First-principles data

formula & symmetry & case & theory & remark & result \\
\hline
1T-VSe2 & P-3m1 & +0.8% biaxial strain in the (0001) plane & DFT-LDA & - & lowest optical phonon frequency at Γ (imaginary shown as negative) 152.7 1/cm \\
Cu3Te2 & P-3m1 & - & PET-OMAD-S (machine-learned potential) & - & volume 19.0 A^3/atom \\
Pb7C3 & Imm2 & - & DFT (PBEsol) & without LO-TO splitting & highest Γ-point phonon frequency 509 1/cm \\
In3Ga5Se5S3 & P3m1 & at 4 GPa & r2SCAN+D3(BJ) & without LO-TO splitting & highest Γ-point phonon frequency 340 1/cm \\
InRhLi2 & F-43m & - & r2SCAN+rVV10 & - & volume 15.2 A^3/atom \\
ZnMoO4 & P2/c & +3% uniaxial strain along [001] & DFT (PBEsol) & - & lowest optical phonon frequency at Γ (imaginary shown as negative) 83.85 1/cm \\
pyrochlore scandium pyrosilicate & Fd-3m & P = 2 GPa & DD-r2SCANH & - & computed minimum direct energy gap 6.869 eV \\
SnRuSc2 & P4/mmm & - & DFT (PBEsol) & - & elastic Debye temperature θD 290.4 K \\
Al5CuRh2 & Pm & - & HSE06 hybrid DFT & - & electronic density of states near the Fermi level (within about 0.2 eV) 0.213 states/eV per atom \\
ZrTa2C2 & Immm & - & r2SCAN+SOC & - & computed electronic band gap 0.00 eV \\
ZnHgTe2 & P-4m2 & - & MACE-MPA-0 (machine-learned potential) & - & lowest optical phonon frequency at Γ (imaginary shown as negative) 24.48 1/cm \\
ScAlN2 & Pmc21 & +1.5% uniaxial strain along [010], other dimensions held & TM & - & strain energy 2.250 meV per atom; axial stress under uniaxial loading (tensile positive) 4.464 GPa \\
Rh5Nb & Cmmm & biaxially strained by +2.4% in the (001) plane, cell otherwise fixed & PET-OMAD-S (machine-learned potential) & without LO-TO splitting & highest Γ-point phonon frequency 217 1/cm \\
InGeSbSe4 & R3m & shear strain of +4.5% between the [11-20] and [0001] directions & rVV10 & - & strain energy 2.587 meV per atom; tangential stress 0.694 GPa \\
SnIn2Ag & Cm & - & DFT-LDA & doubtful & electronic density of states near the Fermi level (within about 0.2 eV) 0.424 states/eV per atom \\
GaPtZrLi & F-43m & (001)-plane biaxial strain: +4.5% & optB88-vdW & - & strain energy 28.05 meV per atom; avg. in-plane stress (+ = tension) 6.271 GPa \\
PbBaSO6 & P312 & - & DFT (PBEsol) & - & volume 14.5 A^3/atom \\
VTiN & P4/mmm & - & DFT (PBEsol) & - & volume 11.2 A^3/atom \\
PbSnSi2O8 & Cmmm & - & DFT (PBEsol) & - & formation energy -1.87 eV atom⁻¹ \\
GaPd3Ca2 & R-3m & - & DFT-LDA & - & volume 17.7 A^3/atom \\
CdNaAs & F-43m & - & DFT (PBEsol) & doubtful & lowest optical phonon frequency at Γ (imaginary shown as negative) 130.7 1/cm \\
Ca2Ba2Li4SbAs3 & Cm & - & r2SCAN meta-GGA & - & harmonic average of the effective mass of holes over crystal directions 0.228 m₀; highest phonon frequency at q = 0 for the cell used in the calculation 412.3 1/cm; enthalpy of mixing ΔH_mix from the P-3m1 end members Li2BaCaAs2 and Li2BaCaSb2 11.69 meV per atom \\
PbSi3Ge4 & R3m & biaxially strained by -2.25% in the (0001) plane, cell otherwise fixed & r2SCAN meta-GGA & - & computed electronic band gap 0.00 eV \\
Pb2NaKBr6 & R3 & - & r2SCAN meta-GGA & - & static dielectric constant κ 18.5 \\